Task: estimate the r²SCAN result for Cu2NF [P-4m2].
Answer: electronic density of states near the Fermi level (within about 0.2 eV) 0.308 states/eV per atom and average band velocity magnitude at EF 3.649 10⁵ m/s